Simulation summary

formula, space group, case, theory, result
MoNi2Al, Fm-3m, -, DFT-PBEsol, compression modulus 217 GPa
Ge6 Hf1 Ta2, C222, under biaxial strain of -3% in the (100) plane, SCAN, theoretical bandgap 0.00 eV
Hf1 Mo1 Si5 W2, Cm, -, DFT-r2SCAN, volumetric mass density 9.899 g/cc; mean nearest-neighbour (NN) spacing 2.589 angstrom; lattice parameter a 12.49 angstrom; unit cell dimension b 4.600 angstrom; c-axis length 4.681 angstrom; angle between the a and c axes of the conventional cell 102.5 deg
Ir1 Ni1 Y2, Fm-3m, -, revPBE, density of states within about 0.2 eV of the Fermi energy 0.547 states/eV per atom; average vF 5.902 10⁵ m/s